hexagonal MgZnO2 [P-6m2], -2.25% biaxial strain in the (10-10) plane by rigid-ion Morse (force field) => E_strained − E_unstrained 5.760 meV/atom, avg. in-plane stress (+ = tension) -3.852 GPa
trigonal Sc2GaN3 [P-3m1], -1% biaxial strain in the (0001) plane by PBEsol => E_strained − E_unstrained 3.708 meV/atom, avg. in-plane stress (+ = tension) -5.360 GPa
tetragonal TiNbN2 [P4/mmm], +1% uniaxial strain along [100] by MACE-MPA-0 (machine-learned potential) => E_strained − E_unstrained 0.715 meV/atom, longitudinal stress in uniaxial tension (+) or compression (−) 2.222 GPa
cubic BAs, -2.4% biaxial strain in the (001) plane, other dimensions held by RPBE => E_strained − E_unstrained 16.36 meV/atom, avg. in-plane stress (+ = tension) -7.809 GPa
trigonal Zn2SSe [P3m1], +2.4% biaxial strain in the (0001) plane by Stillinger-Weber (force field) => E_strained − E_unstrained 9.984 meV/atom, avg. in-plane stress (+ = tension) 3.080 GPa
trigonal HgSiNP [P3m1], +0.75% uniaxial strain along [11-20] by rSCAN => E_strained − E_unstrained 0.383 meV/atom, longitudinal stress in uniaxial tension (+) or compression (−) 0.965 GPa
SnSi5 [Imm2], -3% biaxial strain in the (001) plane by vdW-DF-cx => E_strained − E_unstrained 18.63 meV/atom, avg. in-plane stress (+ = tension) -4.452 GPa
SnPbSi2Ge4 [Fmm2], -3% biaxial strain in the (001) plane by PET-MAD-S 1.6 (machine-learned potential) => E_strained − E_unstrained 14.56 meV/atom, avg. in-plane stress (+ = tension) -3.083 GPa
monoclinic MoSTe [Cm], +4.5% uniaxial strain along [001] by PBE+D3(BJ) => E_strained − E_unstrained 16.68 meV/atom, longitudinal stress in uniaxial tension (+) or compression (−) 5.573 GPa
ZrO2 [P42/nmc], -3% uniaxial strain along [001] by PBEsol => E_strained − E_unstrained 10.77 meV/atom, longitudinal stress in uniaxial tension (+) or compression (−) -10.40 GPa
wurtzite ZnO [P63mc], +4.5% shear strain between [11-20] and [0001] by PET-MAD-S 1.6 (machine-learned potential) => E_strained − E_unstrained 2.817 meV/atom, shearing stress 1.698 GPa
hexagonal HfOsSi [P-62m], +2.4% uniaxial strain along [11-20], other dimensions held by PBEsol => E_strained − E_unstrained 10.97 meV/atom, longitudinal stress in uniaxial tension (+) or compression (−) 9.236 GPa
rhombohedral Zr3CN [R3c], +1% biaxial strain in the (0001) plane by PET-OMat-S (machine-learned potential) => E_strained − E_unstrained 3.059 meV/atom, avg. in-plane stress (+ = tension) 3.256 GPa
orthorhombic NaLaZr2O6 [Pmma], +3.6% biaxial strain in the (010) plane, other dimensions held by PBE => E_strained − E_unstrained 35.32 meV/atom, avg. in-plane stress (+ = tension) 10.55 GPa
SnGe [Pmma], +0.75% shear strain between [100] and [010] by PBE+D3(BJ) => E_strained − E_unstrained 0.108 meV/atom, shearing stress 0.152 GPa
monoclinic Na2CO3 [C2/m], +3.6% biaxial strain in the (100) plane, other dimensions held by revPBE+D3(BJ) => E_strained − E_unstrained 10.99 meV/atom, avg. in-plane stress (+ = tension) 3.893 GPa